When a Fe-for-Ga substitution adjacent to a P-for-N substitution in wurtzite GaN (charge 0, spin 5/2, about C3v symmetry, nucleus: Fe with 3 N at 1.95 Å and 1 P at 2.25 Å, part of the defect and with the most spin) is calculated with PBEsol on HSE06 geometries, the Voronoi spin population of the atom is 3.668 electrons.
When a B-for-C substitution adjacent to a vanadium-for-Si substitution in 4H-SiC (4H polytype, charge -1, spin 1/2, on the quasi-cubic site of C and the quasi-cubic site of Si, about Cs symmetry, nucleus: Si with 4 C at 1.85 to 1.89 Å, 3.1 Å from the atom with the most spin, mean of 2 alike) is calculated with PBEsol on HSE06 geometries (remark: a mean over unlike nuclei or directions; sensitive to the k-mesh), the Voronoi spin population of the atom is 0.012 electrons.